Calculated properties

Within r2SCAN+rVV10, the reaction O-H* + AlCl3 → O-AlCl2* + HCl on amorphous SiO2 with 4.1 OH per nm² (1.45 nm² cell) (remark: this method missed its lab check on barriers; one patch of a glass that a learned potential made; the adsorbed and transition states count from slightly different forms of the surface; the slab has a lower form) is found to have a transition-state energy relative to the adsorbed state of 0.68 eV.
Within rev-vdW-DF2//r2SCAN+rVV10, the etch step (*Si)2(*SiH)Si(CH3) + HCl(g) → (*Si)2SiCl(CH3) + *SiH2 (HCl breaking the Si-Si dimer bond) on Si(100)-(2×1), with one H on each dimer atom (1.18 nm² cell) (remark: r2SCAN+rVV10 missed its lab check on barriers) is found to have a ΔE‡ relative to the adsorbed reactants of 1.12 eV, a saddle-point energy relative to the separated-reactant asymptote of 0.96 eV, a reverse activation barrier of 1.59 eV and an overall reaction barrier, taken as the greatest climb from any state to one after it of 1.12 eV.